| formula | space group | case | method | total spin moment ms of the cell [μB] | largest single-site spin moment (m_max) [μB] |
|---|---|---|---|---|---|
| CaGe2O5 | P-1 | arsenic substituting for germanium (As_Ge) (site 3 of 3), 1 in 8 | r2SCAN | 1 | 0.264 |